DFT results

When a neutral La-site vacancy (V_La) (next to 3 P and 3 Te) in La8AsP3Te4 (#166) (32-atom supercell) is calculated with r2SCAN meta-GGA, the density of states within about 0.4 eV of the Fermi energy is 0.360 states/eV per atom. We ran GGA-PBEsol on Ta2VW3 (#123) and found that its density of states within about 0.4 eV of the Fermi energy is 0.768 states/eV per atom. When Cu3AsS4 (#215) is calculated with DFT-LDA, the density of states within about 0.4 eV of the Fermi energy is 0.398 states/eV per atom. When a neutral Se-on-Ge antisite defect (Se_Ge) in Y4GeSnSe2 (#119) (32-atom supercell) is calculated with GGA-PBEsol, the density of states within about 0.4 eV of the Fermi energy is 0.227 states/eV per atom. We ran HSE06 hybrid DFT on a Ni-on-Si substitution (Ni_Si) in Hf5Si3 (#193) (1 in every 12 substituted) and found that its density of states within about 0.4 eV of the Fermi energy is 0.409 states/eV per atom. We ran GGA-PBEsol on a neutral H interstitial defect (H_i) in Hf4ZnN2 (#11) (28-atom supercell) and found that its density of states within about 0.4 eV of the Fermi energy is 0.312 states/eV per atom. When Hf4BN3 (#221) is calculated with GGA-PBEsol, the density of states within about 0.4 eV of the Fermi energy is 0.271 states/eV per atom. When a Fe-on-Co substitution (Fe_Co) (13-fold site) in Ti3Co2 (#123) (1 in every 16 substituted) is calculated with GGA-PBEsol, the density of states within about 0.4 eV of the Fermi energy is 1.089 states/eV per atom, the spin polarization near the Fermi level is 10.33 % and the maximum spin magnetic moment on a single atom is 0.866 μ_B. We ran WC on Mg4Co (C2/c) and found that its density of states within about 0.4 eV of the Fermi energy is 0.568 states/eV per atom, its spin polarization near the Fermi level is -33.40 % and its maximum spin magnetic moment on a single atom is 1.006 μ_B. We ran HSE06 hybrid DFT on La3Pt4Ge2Si2 (Immm) and found that its density of states within about 0.4 eV of the Fermi energy is 0.511 states/eV per atom. We ran GGA-PBEsol on a neutral Ru-site vacancy (V_Ru) in LaRuIrP2 (#129) (30-atom supercell) and found that its density of states within about 0.4 eV of the Fermi energy is 0.448 states/eV per atom. We ran optB88-vdW on a Cd-on-Sn substitution (Cd_Sn) in ZrIrSn (#190) (1 in every 12 substituted) and found that its density of states within about 0.4 eV of the Fermi energy is 0.425 states/eV per atom. When a Pb-on-Pt substitution (Pb_Pt) in Y8Pt3PSe4 (#166) (1 in every 6 substituted) is calculated with AM05, the density of states within about 0.4 eV of the Fermi energy is 0.594 states/eV per atom. We ran MS-PBEl on a neutral Ni-on-Ru antisite defect (Ni_Ru) in Ru2Co3NiAl6 (#47) (24-atom supercell) and found that its density of states within about 0.4 eV of the Fermi energy is 0.378 states/eV per atom. We ran HSE03 on a Ni-on-Pt substitution (Ni_Pt) in Cr3Si-type Nb3Pt (doped with 25% nickel) (remark: doubtful: the average over energy may be far from the value at the Fermi level itself, and can even change the other way) and found that its density of states within about 0.4 eV of the Fermi energy is 0.877 states/eV per atom. When Sc19NbGe12 (P312) is calculated with HSE06 hybrid DFT (remark: doubtful: the average over energy may be far from the value at the Fermi level itself, and can even change the other way), the density of states within about 0.4 eV of the Fermi energy is 0.448 states/eV per atom.